Relaxed structures from a DFT study of atomic Al adsorbed on Al-terminated Al3Ti(110) precovered with 17.1 Al per nm²

They can include metastable forms and reference structures, such as a clean host or a free molecule. Learned potentials proposed many of the starting structures, and made any amorphous part.

A slab (Al91Ti18), relaxed in rev-vdW-DF2 with the first 48 atoms held:
109
Lattice="10.842 0 0 -2.7105 12.9145 0 0 0 25" pbc="T T F"
Al 1.355 2.152 6
Al 4.066 2.152 6
Al 6.776 2.152 6
Al 9.487 2.152 6
Al -1.355 6.457 6
Al 1.355 6.457 6
Al 4.066 6.457 6
Al 6.776 6.457 6
Al -1.355 10.762 6
Al 1.355 10.762 6
Al 4.066 10.762 6
Al 6.776 10.762 6
Al 0 0 7.355
Ti 2.711 0 7.355
Al 5.421 0 7.355
Ti 8.132 0 7.355
Ti 0 4.305 7.355
Al 2.71 4.305 7.355
Ti 5.421 4.305 7.355
Al 8.132 4.305 7.355
Al 0 8.61 7.355
Ti 2.711 8.61 7.355
Al 5.421 8.61 7.355
Ti 8.131 8.61 7.355
Al 1.355 2.152 8.71
Al 4.066 2.152 8.71
Al 6.776 2.152 8.71
Al 9.487 2.152 8.71
Al -1.355 6.457 8.71
Al 1.355 6.457 8.71
Al 4.066 6.457 8.71
Al 6.776 6.457 8.71
Al -1.355 10.762 8.71
Al 1.355 10.762 8.71
Al 4.066 10.762 8.71
Al 6.776 10.762 8.71
Ti 0 0 10.066
Al 2.711 0 10.066
Ti 5.421 0 10.066
Al 8.132 0 10.066
Al 0 4.305 10.066
Ti 2.71 4.305 10.066
Al 5.421 4.305 10.066
Ti 8.132 4.305 10.066
Ti 0 8.61 10.066
Al 2.711 8.61 10.066
Ti 5.421 8.61 10.066
Al 8.131 8.61 10.066
Al 1.356 2.153 11.391
Al 4.068 2.15 11.395
Al 6.776 2.152 11.396
Al 9.485 2.155 11.394
Al 4.063 6.45 11.403
Al 6.78 6.45 11.404
Al 1.356 6.454 11.41
Al 9.484 6.453 11.409
Al -1.355 10.766 11.409
Al 1.359 10.767 11.41
Al 4.063 10.77 11.404
Al 6.78 10.769 11.402
Ti 2.711 0.023 12.695
Ti 8.131 0.025 12.724
Ti 0.001 4.282 12.695
Ti 5.423 4.28 12.725
Al 0.005 0.064 12.806
Al 5.417 0.068 12.803
Al 2.706 4.243 12.806
Al 8.137 4.235 12.803
Ti 2.714 8.613 12.839
Ti 8.13 8.606 12.84
Al 0.001 8.61 12.917
Al 5.421 8.61 12.861
Al 9.485 2.147 14.127
Al 1.355 2.152 14.116
Al 4.069 2.159 14.127
Al 6.777 2.153 14.138
Al 1.368 6.284 14.112
Al 4.061 6.264 14.087
Al 6.788 6.258 14.089
Al 9.482 6.273 14.111
Al -1.365 10.939 14.111
Al 1.363 10.944 14.112
Al 4.059 10.961 14.091
Al 6.786 10.957 14.086
Al 3.982 8.61 15.349
Al 6.837 8.61 15.342
Al 2.712 0.081 15.519
Al -0.001 4.226 15.518
Al -1.371 8.605 15.463
Al 1.345 8.615 15.469
Al 8.132 0.056 15.592
Al 5.425 4.249 15.593
Al 0.005 0.086 15.695
Al 5.418 0.101 15.685
Al 2.708 4.218 15.688
Al 8.136 4.207 15.693
Al 6.824 6.306 16.95
Al 4.06 2.149 16.995
Al 1.355 2.156 16.999
Al 6.776 2.151 17.004
Al 9.492 2.156 16.995
Al 1.342 6.286 16.965
Al 4.034 6.298 16.953
Al 9.508 6.274 16.97
Al -1.336 10.927 16.962
Al 4.024 10.92 16.952
Al 6.814 10.917 16.951
Al 1.34 10.952 16.973
Al 5.418 8.61 17.602

A slab (Al91Ti18), relaxed in rev-vdW-DF2 with the first 48 atoms held:
109
Lattice="10.842 0 0 -2.7105 12.9145 0 0 0 25" pbc="T T F"
Al 1.355 2.152 6
Al 4.066 2.152 6
Al 6.776 2.152 6
Al 9.487 2.152 6
Al -1.355 6.457 6
Al 1.355 6.457 6
Al 4.066 6.457 6
Al 6.776 6.457 6
Al -1.355 10.762 6
Al 1.355 10.762 6
Al 4.066 10.762 6
Al 6.776 10.762 6
Al 0 0 7.355
Ti 2.711 0 7.355
Al 5.421 0 7.355
Ti 8.132 0 7.355
Ti 0 4.305 7.355
Al 2.71 4.305 7.355
Ti 5.421 4.305 7.355
Al 8.132 4.305 7.355
Al 0 8.61 7.355
Ti 2.711 8.61 7.355
Al 5.421 8.61 7.355
Ti 8.131 8.61 7.355
Al 1.355 2.152 8.71
Al 4.066 2.152 8.71
Al 6.776 2.152 8.71
Al 9.487 2.152 8.71
Al -1.355 6.457 8.71
Al 1.355 6.457 8.71
Al 4.066 6.457 8.71
Al 6.776 6.457 8.71
Al -1.355 10.762 8.71
Al 1.355 10.762 8.71
Al 4.066 10.762 8.71
Al 6.776 10.762 8.71
Ti 0 0 10.066
Al 2.711 0 10.066
Ti 5.421 0 10.066
Al 8.132 0 10.066
Al 0 4.305 10.066
Ti 2.71 4.305 10.066
Al 5.421 4.305 10.066
Ti 8.132 4.305 10.066
Ti 0 8.61 10.066
Al 2.711 8.61 10.066
Ti 5.421 8.61 10.066
Al 8.131 8.61 10.066
Al 1.355 2.152 11.392
Al 4.067 2.15 11.394
Al 6.776 2.152 11.395
Al 9.485 2.155 11.394
Al 4.062 6.45 11.403
Al 6.78 6.45 11.404
Al 1.355 6.454 11.409
Al 9.484 6.452 11.41
Al -1.356 10.766 11.409
Al 1.358 10.767 11.409
Al 4.062 10.77 11.404
Al 6.779 10.769 11.402
Ti 2.71 0.023 12.694
Ti 8.13 0.025 12.724
Ti 0 4.281 12.694
Ti 5.422 4.279 12.724
Al 0.005 0.062 12.806
Al 5.416 0.069 12.803
Al 2.705 4.242 12.806
Al 8.136 4.237 12.803
Ti 2.713 8.613 12.84
Ti 8.129 8.606 12.839
Al 0 8.61 12.915
Al 5.422 8.61 12.86
Al 9.483 2.147 14.127
Al 1.355 2.153 14.116
Al 4.068 2.159 14.127
Al 6.776 2.152 14.137
Al 1.366 6.28 14.11
Al 4.058 6.261 14.088
Al 6.785 6.258 14.09
Al 9.48 6.274 14.112
Al -1.367 10.937 14.112
Al 1.361 10.947 14.11
Al 4.056 10.962 14.091
Al 6.783 10.957 14.086
Al 3.999 8.609 15.343
Al 6.85 8.61 15.346
Al 2.711 0.08 15.518
Al -0.001 4.225 15.518
Al -1.355 8.605 15.465
Al 1.363 8.615 15.459
Al 8.129 0.056 15.592
Al 5.422 4.248 15.592
Al 0.003 0.087 15.69
Al 5.416 0.098 15.691
Al 2.706 4.219 15.693
Al 8.135 4.206 15.687
Al 4.059 2.148 16.995
Al 1.354 2.152 16.999
Al 6.775 2.152 17.003
Al 9.491 2.157 16.994
Al 1.34 6.294 16.961
Al 4.033 6.3 16.953
Al 6.82 6.302 16.95
Al 9.504 6.271 16.971
Al -1.341 10.931 16.963
Al 1.337 10.944 16.968
Al 4.023 10.917 16.952
Al 6.81 10.92 16.951
Al 5.422 8.61 17.601

A slab (Al91Ti18), relaxed in rev-vdW-DF2 with the first 48 atoms held:
109
Lattice="10.842 0 0 -2.7105 12.9145 0 0 0 25" pbc="T T F"
Al 1.355 2.152 6
Al 4.066 2.152 6
Al 6.776 2.152 6
Al 9.487 2.152 6
Al -1.355 6.457 6
Al 1.355 6.457 6
Al 4.066 6.457 6
Al 6.776 6.457 6
Al -1.355 10.762 6
Al 1.355 10.762 6
Al 4.066 10.762 6
Al 6.776 10.762 6
Al 0 0 7.355
Ti 2.711 0 7.355
Al 5.421 0 7.355
Ti 8.132 0 7.355
Ti 0 4.305 7.355
Al 2.71 4.305 7.355
Ti 5.421 4.305 7.355
Al 8.132 4.305 7.355
Al 0 8.61 7.355
Ti 2.711 8.61 7.355
Al 5.421 8.61 7.355
Ti 8.131 8.61 7.355
Al 1.355 2.152 8.71
Al 4.066 2.152 8.71
Al 6.776 2.152 8.71
Al 9.487 2.152 8.71
Al -1.355 6.457 8.71
Al 1.355 6.457 8.71
Al 4.066 6.457 8.71
Al 6.776 6.457 8.71
Al -1.355 10.762 8.71
Al 1.355 10.762 8.71
Al 4.066 10.762 8.71
Al 6.776 10.762 8.71
Ti 0 0 10.066
Al 2.711 0 10.066
Ti 5.421 0 10.066
Al 8.132 0 10.066
Al 0 4.305 10.066
Ti 2.71 4.305 10.066
Al 5.421 4.305 10.066
Ti 8.132 4.305 10.066
Ti 0 8.61 10.066
Al 2.711 8.61 10.066
Ti 5.421 8.61 10.066
Al 8.131 8.61 10.066
Al 1.354 2.151 11.408
Al 4.066 2.152 11.409
Al 6.778 2.155 11.408
Al 9.487 2.152 11.408
Al 1.358 6.456 11.409
Al 4.065 6.456 11.406
Al 6.779 6.455 11.416
Al 9.485 6.454 11.416
Al -1.357 10.765 11.416
Al 1.356 10.763 11.406
Al 4.063 10.763 11.408
Al 6.778 10.765 11.416
Ti 2.71 0 12.718
Ti 8.132 0.002 12.72
Ti 0.001 4.303 12.72
Ti 5.423 4.305 12.718
Ti 2.71 8.61 12.742
Ti 8.131 8.61 12.708
Al 5.423 0.018 12.848
Al 2.709 4.287 12.848
Al -0.005 8.609 12.822
Al 5.425 8.61 12.82
Al -0.002 0.02 12.896
Al 8.135 4.285 12.896
Al 1.35 2.139 14.134
Al 4.066 2.153 14.132
Al 6.783 2.165 14.134
Al 9.487 2.153 14.137
Al 1.36 6.437 14.122
Al 4.064 6.437 14.12
Al -1.354 6.453 14.141
Al 6.779 6.455 14.138
Al -1.356 10.764 14.138
Al 1.358 10.782 14.12
Al 4.062 10.783 14.121
Al 6.776 10.766 14.141
Al 8.134 8.61 15.44
Al 2.701 0.012 15.522
Al 8.153 0.037 15.53
Al -0.015 4.268 15.53
Al 5.437 4.294 15.522
Al 2.713 8.61 15.548
Al 0.04 8.603 15.636
Al 5.386 8.617 15.632
Al 5.431 0.023 15.719
Al 2.707 4.282 15.718
Al 8.134 4.416 15.925
Al 8.136 12.803 15.924
Al 1.376 6.433 16.942
Al 4.044 6.447 16.941
Al 1.382 10.775 16.943
Al 4.05 10.784 16.941
Al 1.356 2.127 16.975
Al 4.07 2.154 16.973
Al 6.785 2.177 16.975
Al 9.491 2.152 16.972
Al -1.298 6.537 17.019
Al 6.722 6.549 17.011
Al -1.295 10.673 17.01
Al 6.726 10.68 17.019
Al 8.141 8.61 18.211

A slab (Al91Ti18), relaxed in rev-vdW-DF2 with the first 48 atoms held:
109
Lattice="10.842 0 0 -2.7105 12.9145 0 0 0 25" pbc="T T F"
Al 1.355 2.152 6
Al 4.066 2.152 6
Al 6.776 2.152 6
Al 9.487 2.152 6
Al -1.355 6.457 6
Al 1.355 6.457 6
Al 4.066 6.457 6
Al 6.776 6.457 6
Al -1.355 10.762 6
Al 1.355 10.762 6
Al 4.066 10.762 6
Al 6.776 10.762 6
Al 0 0 7.355
Ti 2.711 0 7.355
Al 5.421 0 7.355
Ti 8.132 0 7.355
Ti 0 4.305 7.355
Al 2.71 4.305 7.355
Ti 5.421 4.305 7.355
Al 8.132 4.305 7.355
Al 0 8.61 7.355
Ti 2.711 8.61 7.355
Al 5.421 8.61 7.355
Ti 8.131 8.61 7.355
Al 1.355 2.152 8.71
Al 4.066 2.152 8.71
Al 6.776 2.152 8.71
Al 9.487 2.152 8.71
Al -1.355 6.457 8.71
Al 1.355 6.457 8.71
Al 4.066 6.457 8.71
Al 6.776 6.457 8.71
Al -1.355 10.762 8.71
Al 1.355 10.762 8.71
Al 4.066 10.762 8.71
Al 6.776 10.762 8.71
Ti 0 0 10.066
Al 2.711 0 10.066
Ti 5.421 0 10.066
Al 8.132 0 10.066
Al 0 4.305 10.066
Ti 2.71 4.305 10.066
Al 5.421 4.305 10.066
Ti 8.132 4.305 10.066
Ti 0 8.61 10.066
Al 2.711 8.61 10.066
Ti 5.421 8.61 10.066
Al 8.131 8.61 10.066
Al 1.357 2.154 11.408
Al 4.066 2.152 11.408
Al 6.775 2.15 11.408
Al 9.487 2.152 11.409
Al -1.356 6.456 11.406
Al 1.357 6.455 11.415
Al 4.064 6.455 11.416
Al 6.779 6.456 11.409
Al -1.358 10.763 11.408
Al 1.357 10.765 11.416
Al 4.064 10.764 11.416
Al 6.777 10.763 11.406
Ti 2.711 0.001 12.721
Ti 8.13 -0.001 12.719
Ti 0.001 4.305 12.719
Ti 5.421 4.304 12.72
Ti 2.711 8.61 12.708
Ti 8.133 8.61 12.741
Al 0.002 0.017 12.849
Al 8.129 4.288 12.849
Al 0.005 8.61 12.82
Al 5.418 8.61 12.823
Al 5.419 0.019 12.895
Al 2.713 4.285 12.895
Al 6.771 2.139 14.133
Al 1.36 2.165 14.133
Al 4.065 2.153 14.138
Al 9.486 2.153 14.133
Al 6.779 6.438 14.122
Al 9.483 6.437 14.12
Al 1.356 6.455 14.138
Al 4.066 6.455 14.14
Al -1.36 10.782 14.121
Al 1.353 10.765 14.14
Al 4.063 10.763 14.137
Al 6.778 10.78 14.121
Al 2.7 8.61 15.44
Al 2.724 0.035 15.53
Al 8.116 0.012 15.523
Al 0.014 4.294 15.523
Al 5.406 4.268 15.529
Al 8.121 8.609 15.548
Al -0.048 8.616 15.63
Al 5.446 8.604 15.641
Al 0.003 0.022 15.72
Al 8.127 4.282 15.721
Al 2.711 4.416 15.921
Al 2.706 12.805 15.916
Al 6.794 6.434 16.942
Al 9.462 6.449 16.944
Al -1.378 10.782 16.941
Al 6.797 10.773 16.945
Al 6.774 2.126 16.974
Al 1.36 2.177 16.974
Al 4.066 2.152 16.972
Al 9.488 2.153 16.975
Al 4.12 6.534 17.018
Al 1.296 6.551 17.011
Al 1.296 10.678 17.016
Al 4.119 10.68 17.009
Al 2.719 8.611 18.215

A slab (Al90Ti18), relaxed in rev-vdW-DF2 with the first 48 atoms held:
108
Lattice="10.842 0 0 -2.7105 12.9145 0 0 0 25" pbc="T T F"
Al 1.355 2.152 6
Al 4.066 2.152 6
Al 6.776 2.152 6
Al 9.487 2.152 6
Al -1.355 6.457 6
Al 1.355 6.457 6
Al 4.066 6.457 6
Al 6.776 6.457 6
Al -1.355 10.762 6
Al 1.355 10.762 6
Al 4.066 10.762 6
Al 6.776 10.762 6
Al 0 0 7.355
Ti 2.711 0 7.355
Al 5.421 0 7.355
Ti 8.132 0 7.355
Ti 0 4.305 7.355
Al 2.71 4.305 7.355
Ti 5.421 4.305 7.355
Al 8.132 4.305 7.355
Al 0 8.61 7.355
Ti 2.711 8.61 7.355
Al 5.421 8.61 7.355
Ti 8.131 8.61 7.355
Al 1.355 2.152 8.71
Al 4.066 2.152 8.71
Al 6.776 2.152 8.71
Al 9.487 2.152 8.71
Al -1.355 6.457 8.71
Al 1.355 6.457 8.71
Al 4.066 6.457 8.71
Al 6.776 6.457 8.71
Al -1.355 10.762 8.71
Al 1.355 10.762 8.71
Al 4.066 10.762 8.71
Al 6.776 10.762 8.71
Ti 0 0 10.066
Al 2.711 0 10.066
Ti 5.421 0 10.066
Al 8.132 0 10.066
Al 0 4.305 10.066
Ti 2.71 4.305 10.066
Al 5.421 4.305 10.066
Ti 8.132 4.305 10.066
Ti 0 8.61 10.066
Al 2.711 8.61 10.066
Ti 5.421 8.61 10.066
Al 8.131 8.61 10.066
Al 1.352 2.153 11.393
Al 4.062 2.151 11.394
Al 6.773 2.153 11.393
Al 9.483 2.152 11.394
Al 1.353 6.458 11.405
Al 4.062 6.458 11.405
Al 6.774 6.455 11.406
Al 9.483 6.458 11.405
Al -1.358 10.759 11.405
Al 1.354 10.763 11.405
Al 4.063 10.762 11.406
Al 6.775 10.764 11.405
Ti 2.703 0.02 12.692
Ti 8.124 0.021 12.692
Ti -0.006 4.285 12.692
Ti 5.415 4.283 12.692
Al -0.007 0.052 12.819
Al 5.414 0.051 12.819
Al 2.705 4.253 12.819
Al 8.125 4.253 12.819
Ti 2.704 8.61 12.83
Ti 8.125 8.609 12.83
Al -0.006 8.61 12.91
Al 5.415 8.61 12.911
Al 1.348 2.153 14.121
Al 4.059 2.151 14.12
Al 6.769 2.153 14.121
Al 9.479 2.153 14.12
Al 1.359 6.291 14.103
Al 4.054 6.289 14.107
Al 6.779 6.291 14.105
Al 9.474 6.288 14.108
Al -1.373 10.927 14.104
Al 1.353 10.932 14.107
Al 4.048 10.928 14.106
Al 6.774 10.931 14.107
Al 2.699 0.072 15.512
Al 8.121 0.072 15.51
Al -0.003 4.233 15.512
Al 5.417 4.233 15.51
Al -1.388 8.61 15.459
Al 1.38 8.61 15.456
Al 4.031 8.61 15.46
Al 6.803 8.61 15.458
Al -0.011 0.065 15.71
Al 5.411 0.066 15.712
Al 2.707 4.24 15.71
Al 8.127 4.239 15.712
Al 1.348 2.152 16.99
Al 4.059 2.154 16.988
Al 6.769 2.152 16.993
Al 9.48 2.152 16.987
Al 1.347 6.303 16.976
Al 4.077 6.296 16.985
Al 6.768 6.304 16.98
Al 9.496 6.298 16.982
Al -1.358 10.919 16.977
Al 1.335 10.918 16.98
Al 4.063 10.919 16.982
Al 6.754 10.921 16.983
